DFT results

BaSb (C2/m, no. 12)
functional: DFT (r2SCAN)
closest interatomic contact involving barium: 3.510 Å